* Rb3PaS8 (space group I-42m): HSE06 hybrid DFT theoretical band gap Eg 2.69 eV
* Zr3CoNiPtAl3 (space group P-6): r2SCAN meta-GGA relative change in magnetic moment per unit volumetric strain, (dM/M)/(dV/V) 4.77, bulk modulus of elasticity 152 GPa
* Sr3Pd7Ga2 (space group R-3m): r2SCAN meta-GGA compression modulus 92 GPa
* MoPt12Ga3 (space group P4/mmm): r2SCAN meta-GGA Mo-site μ_spin magnitude (incl. SOC) 0.52 Bohr magnetons, total spin magnetization with SOC 0.56 μB per formula unit